Simulation summary

With r2SCAN with a full core hole, we obtain for an O atom (neighbours Ga at 1.88 Å (which has 4 O), In at 2.20 Å (5 O), In at 2.22 Å (6 O), In at 2.32 Å (6 O)) in amorphous phase of In-Ga-Zn-O with 4:1:1 cation stoichiometry (melt-quench model no. 7, without defects, 1 eV smearing, energy calibration from the experimental ZnO peak position) (remark: such values missed their lab check; a learned potential made the glass) an oxygen K-edge XAS onset (0.25 Mb cross-section threshold) of 532.41 eV, an E$_{centroid}$ (O K-edge XAS, 528–548 eV) of 538.21 eV, a photon energy of the 1st of 3 absorption maxima at the oxygen K edge of 534.0 eV, an energy position of oxygen K-edge XANES peak 2 of 3 of 536.1 eV and an O K-edge XAS peak energy E$_{peak}$ (3rd of 3) of 540.5 eV. With HSE06-D3//r2SCAN+rVV10, we obtain for Si$_{2}$Cl$_{6}$/hydroxylated wz-ZnO(0001) with a bridging OH coverage of 5.6 nm⁻² (molecular adsorbate, areal density 0.92 nm⁻²) (remark: not checked against measurements; the slab has an unscreened polarization field; at best metastable, as a reacted form is lower in r2SCAN+rVV10; a bond of the surface opens) an energy of adsorption, negative when adsorption is favorable of -2.42 eV. With transition-state theory on HSE06-D3(BJ)//r2SCAN+rVV10, we obtain for the etch step NF3(g) → F (on 1 Si) + NF2 (on 1 Ge) (NF3 breaking its N-F bond) on bare Si0.5Ge0.5(100), with buckled dimers (p(2×2)) (1.22 nm² cell) (remark: not checked against measurements; one random arrangement of the alloy) a log10 of the elementary-step rate per free surface site in s⁻¹ from the gas at p = 1 Torr and T = 25 °C of -0.1, a log10 of the elementary-step rate per free surface site in s⁻¹ from the gas at p = 1 Torr and T = 250 °C of 1.0, a log10 of the elementary-step rate per free surface site in s⁻¹ from the gas at p = 1 Torr and T = 600 °C of 1.8, a base-10 logarithm of the first-order rate constant in s⁻¹ for reaction of the adsorbed reactant at 25 °C of 8.7 and a base-10 logarithm of the first-order rate constant in s⁻¹ for reaction of the adsorbed reactant at 250 °C of 10.6. With LAK with a full core hole on r2SCAN geometries, we obtain for an O atom (neighbours In at 2.09 Å (which has 5 O), In at 2.17 Å (6 O), In at 2.28 Å (6 O), In at 2.42 Å (6 O)) in amorphous phase of In-Ga-Zn-O with 3:2:1 cation stoichiometry (melt-quench model no. 1, without defects, 1 eV smearing, energy calibration from the experimental ZnO peak position) (remark: not checked against measurements; a learned potential made the glass) a X-ray absorption cross-section σ at O K-edge peak 1 of 3 of 1.07 Mb, an O K-edge XAS peak cross-section (peak 2 of 3) of 0.84 Mb and a maximum cross-section of the 3rd of 3 peaks in the O K-edge absorption spectrum of 0.36 Mb. With r²SCAN, we obtain for an O atom (bonded to 1 In and 2 Zn; 2.83 Å from the defect) at an O vacancy holding one H (charge -1; as H on metal; the missing O was bonded to 2 In and 1 Ga; nearest metals Ga at 1.6 Å, In at 1.6 Å, In at 2.8 Å, Ga at 3.2 Å and Zn at 3.5 Å) in amorphous phase of In-Ga-Zn-O with 2:1:2 cation stoichiometry (remark: such values missed their lab check; a learned potential made the glass; it may ionize in a larger cell; metals trap two of the electrons, and in HSE06 such forms are almost never as stable as charge +1) a ¹⁷O quadrupole coupling C_Q (eQV_zz/h) of -3.20 MHz and an electric field gradient asymmetry parameter of 0.75. With r2SCAN+rVV10 on rev-vdW-DF2 geometries, we obtain for an ordered monolayer of the alkene C14H28 (C-H* + R-CH=CH2 → C-CH2CH2R*, R = dodecyl) on diamond(111) with complete H termination of the top C atoms, one H each (grafting density 4.56 molecules/nm², 1 per simulation cell) (remark: not checked against measurements) a per-molecule reaction energy ΔE$_{r}$ (from the uncoated surface and gaseous reactant, ΔE$_{r}$ < 0 favorable) of -1.41 eV. With PBE0-D3(BJ)/SMD//B3LYP-D4 with no outer waters, we obtain for the aqueous conversion of [Cu(C4H2O4)(H2O)2]⁻ (T-shaped, singlet, ligand bound by 1 carboxyl O) to [Cu(C4H3O4)(OH)]⁻ (linear, singlet, ligand bound by 1 carboxyl O, protonated at carboxyl O) (balanced by liquid water; ligand, in any protonation state: maleate) (remark: not checked against measurements) a standard Gibbs energy difference (products − reactants) at 25 °C of -9.2 kJ mol⁻¹. With HSE06 + one-dimensional multiphonon theory, we obtain for an O-site vacancy paired with a Zr-for-Ga substitution (VO–ZrGa) in beta-Ga$_{2}$O$_{3}$ (mean bond lengths 2.00 Å to the 6 O neighbours of the Ga site and 1.87 Å to the 3 Ga neighbours of the O site, net magnetization 0 μB at charge +1 and 1 μB at charge 0) (remark: the pair isn't bound at some charges; other routes probably dominate; such values missed their lab check badly, and real capture can be far faster) a direct non-radiative multiphonon capture cross-section for electrons at 300 K, defect initially in charge state +1 of 9.4e-23 cm², a direct non-radiative multiphonon capture cross-section for electrons at 450 K, defect initially in charge state +1 of 1.1e-21 cm², a direct multiphonon electron capture coefficient at 300 K for the defect in charge state +1 of 2.1e-15 cm³/s and a thermal activation energy of σ$_{n}$ near 300 K, electron capture at q = +1 of 0.19 eV. Calculations on dissociation of adsorbed CH$_{3}$OH into CH$_{2}$OH* and H* on Al-terminated NiAl(100) with rev-vdW-DF2 (remark: not checked against measurements) yield a reaction energy with each species adsorbed separately of -0.63 eV. Calculations on Si$_{3}$Ge (P-4m2) doped with bismuth to 3.8×10²⁰ cm⁻³ (3.12% of the germanium sites) (ordered alloy, periodically repeated neutral dopants, lattice constants fixed at the undoped r2SCAN values, no SOC) with HSE06 on r2SCAN geometries (remark: this method missed its lab check) yield an optical mass for the same number of electrons added to the frozen bands of the undoped host of 0.422 m_e and an unscreened plasma energy of the undoped host in the rigid-band approximation at the same electron concentration of 1.11 eV. With rev-vdW-DF2 on r2SCAN+rVV10 geometries, we obtain for lone strontium atom on a free-standing one-layer 1H-WS$_{2}$ membrane with a small pore of two neighbouring missing S columns (remark: not checked against measurements) a permeation barrier across the sheet, referenced to the landing site of 5.20 eV. With r2SCAN-D4/SMD//B3LYP-D4, we obtain for OH⁻-induced Si–O bond scission in Si(CH$_{3}$)(OH)$_{2}$–OSiH$_{3}$ (low-k OSG cluster model) in aqueous solution (explicit solvation by 4 further H2O, 1 mol dm⁻³ etchant, by an associative mechanism) (remark: this method missed its lab check) a G(reactant complex) − G(separated reactants) at 25 °C of -19.3 kJ mol⁻¹, a G(TS1) − G(separated reactants) for Si–O formation at 25 °C of 46.2 kJ mol⁻¹, a ΔG(INT) vs. separated reactants (adduct, 25 °C) of 26.2 kJ mol⁻¹, a Gibbs free energy of TS2 (Si–O bond cleavage) relative to the separated reactants at 25 °C of 37.5 kJ mol⁻¹ and a ΔG of the product complex vs. separated reactants (25 °C) of -21.5 kJ mol⁻¹.